HSE06 gives an Os atom occupying a Ga lattice site in zinc-blende GaP (charge 0, spin 1/2, about C3v symmetry, nucleus: P with 4 Ga at 2.36 Å, 5.88 Å from the atom with the most spin, mean of 3 alike) (remark: the isotropic part lacks core polarization) a ³¹P principal hyperfine coupling constant (smallest in magnitude) of 39.2 MHz, a median-magnitude eigenvalue of A(³¹P) of 40.1 MHz and a largest-magnitude principal value of the ³¹P hyperfine tensor of 49.8 MHz.